bare AlN(10-10), ordered monolayer of the carboxylic acid C19H38O2 (R-COOH → RCOO* + H*, R = octadecyl, H* on a surface anion), 4.32 molecules per nm², 2 per cell
functional: BEEF-vdW on rev-vdW-DF2 geometries
remark: not checked against measurements
reaction energy per molecule relative to the uncoated surface and gas-phase molecules (negative = favorable): -5.08 eV

bare Ta(110) substrate, ordered monolayer of the phosphonic acid C2H7O3P (R-PO(OH)2 → RPO3H* + ½ H2, R = ethyl), packing density 3.72 molecules/nm², 2 per supercell
functional: r2SCAN+rVV10 on rev-vdW-DF2 geometries
remark: not checked against measurements
reaction energy per molecule relative to the uncoated surface and gas-phase molecules (negative = favorable): -3.41 eV
work function of the bare surface: 5.00 eV

clean (-111) surface of monoclinic ZrO2, ordered monolayer of the phosphonic acid C12H24F3O3P (R-PO(OH)2 → RPO3H* + H*, R = 12,12,12-trifluorododecyl, H* on a surface anion), packing density 2.25 molecules/nm², 1 per supercell
functional: rev-vdW-DF2
remark: not checked against measurements; protons moved, so the layer isn't quite the equation's product
reaction energy per molecule relative to the uncoated surface and gas-phase molecules (negative = favorable): -4.19 eV
monolayer formation energy per unit area from the uncoated surface and the gas (negative if favourable): -9.5 eV/nm²

clean RuAl(110) surface, ordered monolayer of the sulfonic acid C12H26O3S (R-SO3H → RSO3* + ½ H2, R = dodecyl), packing density 3.99 molecules/nm², 1 per supercell
functional: rev-vdW-DF2
remark: not checked against measurements; r2SCAN+rVV10's magnetism here may be an artefact
reaction energy per molecule relative to the uncoated surface and gas-phase molecules (negative = favorable): -2.50 eV
monolayer formation energy per unit area from the uncoated surface and the gas (negative if favourable): -10.0 eV/nm²
work function of the bare surface: 4.97 eV

pristine (110) surface of rutile TiO2, ordered monolayer of the amine C10H6F17N (R-NH2 → RNH2*, R = 1H,1H,2H,2H-perfluorodecyl), packing density 2.09 molecules/nm², 2 per supercell
functional: r2SCAN+rVV10 on rev-vdW-DF2 geometries
remark: not checked against measurements; sensitive to the slab's thickness
reaction energy per molecule relative to the uncoated surface and gas-phase molecules (negative = favorable): -2.33 eV

bare Cu(100), ordered monolayer of the alcohol C18H38O (R-OH → RO* + ½ H2, R = octadecyl), 4.51 molecules per nm², 2 per cell
functional: rev-vdW-DF2
remark: not checked against measurements
reaction energy per molecule relative to the uncoated surface and gas-phase molecules (negative = favorable): -1.89 eV
monolayer formation energy per unit area from the uncoated surface and the gas (negative if favourable): -8.5 eV/nm²
work function of the bare surface: 4.81 eV

pristine (110) surface of rutile SnO2, ordered monolayer of the amine C8H19N (R-NH2 → RNH2*, R = octyl), packing density 3.11 molecules/nm², 2 per supercell
functional: BEEF-vdW on rev-vdW-DF2 geometries
remark: not checked against measurements; sensitive to the slab's thickness
reaction energy per molecule relative to the uncoated surface and gas-phase molecules (negative = favorable): -1.81 eV

bare w-ZnO(10-10), ordered monolayer of the sulfonic acid C6H6O3S (R-SO3H → RSO3* + H*, R = phenyl, H* on a surface anion), packing density 2.98 molecules/nm², 1 per supercell
functional: rev-vdW-DF2
remark: not checked against measurements
reaction energy per molecule relative to the uncoated surface and gas-phase molecules (negative = favorable): -2.90 eV
monolayer formation energy per unit area from the uncoated surface and the gas (negative if favourable): -8.7 eV/nm²

bare monoclinic HfO2(001), ordered monolayer of the thiol C11H25NS (R-SH → RS* + H*, R = 11-aminoundecyl, H* on a surface anion), 3.79 molecules per nm², 1 per cell
functional: BEEF-vdW on rev-vdW-DF2 geometries
remark: not checked against measurements; the surface may rebuild to a lower form
reaction energy per molecule relative to the uncoated surface and gas-phase molecules (negative = favorable): -1.68 eV

clean GaN(10-10) surface, ordered monolayer of the phosphonic acid C11H25O3P (R-PO(OH)2 → RPO3H* + H*, R = undecyl, H* on a surface anion), packing density 4.06 molecules/nm², 2 per supercell
functional: rev-vdW-DF2
remark: not checked against measurements; protons moved, so the layer isn't quite the equation's product
reaction energy per molecule relative to the uncoated surface and gas-phase molecules (negative = favorable): -5.10 eV
monolayer formation energy per unit area from the uncoated surface and the gas (negative if favourable): -20.7 eV/nm²

bare Rh(111) substrate, ordered monolayer of the phosphonic acid C18H39O3P (R-PO(OH)2 → RPO3* + H2, R = octadecyl), packing density 4.6 molecules/nm², 2 per supercell
functional: BEEF-vdW on rev-vdW-DF2 geometries
remark: not checked against measurements
reaction energy per molecule relative to the uncoated surface and gas-phase molecules (negative = favorable): -1.16 eV
work function of the bare surface: 5.36 eV